Simulation summary

At the DD-PBE0 on HSE06 geometries level, the Pt–Li complex (Pt_Si–Li_i) in diamond cubic silicon (Fd-3m) (charge 0, spin 1/2, about C1 symmetry, nucleus: Si with 3 Si at 2.35 to 2.38 Å, 1 Pt at 2.36 Å and 1 Li at 2.67 Å, 2.36 Å from the atom with the most spin) (remark: the ground state is unsure) shows a net spin on the atom (in its Voronoi cell) of 0.160 electrons.

At the r2SCAN on HSE06 geometries level, Si-site Ag (AgSi) in beta-silicon nitride (P63/m) (charge 0, spin 3/2, about Cs symmetry, nucleus: Ag with 4 N at 1.97 to 2.05 Å, part of the defect, 1.97 Å from the atom with the most spin) shows a net spin on the atom (in its Voronoi cell) of 0.703 electrons.